{"formula": "LiMgPS4", "sg": "I-4, #82", "xc": "r2SCAN, for one domain at 0 K", "unsigned longitudinal piezoelectric modulus d in the c direction [pC/N]": 0.0}
{"formula": "chalcopyrite CaGeN2", "xc": "r2SCAN, for one domain at 0 K", "unsigned longitudinal piezoelectric modulus d in the c direction [pC/N]": 0.0}
{"formula": "NaPZn", "sg": "P2_13, #198", "xc": "r2SCAN+rVV10, for one domain at 0 K", "unsigned longitudinal piezoelectric modulus d in the c direction [pC/N]": 0.0}
{"formula": "O3SrZn2", "sg": "Cmc2_1, #36", "xc": "r2SCAN, for one domain at 0 K", "unsigned longitudinal piezoelectric modulus d in the c direction [pC/N]": 16.4}
{"formula": "AsCdHSr", "sg": "P3m1, #156", "xc": "r2SCAN, for one domain at 0 K", "unsigned longitudinal piezoelectric modulus d in the c direction [pC/N]": 34.8}